Formula  Symmetry  Functional  Lowest optical phonon at the zone centre (negative if imaginary) [cm⁻¹]
PtCrSb2  P-3m1  MACE-MPA-0 (machine-learned potential)  94.69
LiAlS2  R3m  PBE  88.74
MgGeO3  C2/m  rigid-ion Morse (force field)  112.6
ordered Hf0.5Ti0.5Si2  P2/c  PET-OMat-S (machine-learned potential)  119.3
HfMoN2  P-6m2  MACE-MPA-0 (machine-learned potential)  139.4
NiAsP  Pca21  PBEsol  125.9
Ti2VN3  I4/mmm  PET-OMat-S (machine-learned potential)  156.3
Cu2InAlO4  P-3m1  MACE-MPA-0 (machine-learned potential)  48.40
PdSeS  P21/c  PBEsol  17.33
V2CrFe  P4/mmm  PBEsol  158.0
ordered Sb2Se1.5Te1.5  C2/m  PBE  27.23
CsLaCdN2  Cmc21  PBEsol  38.73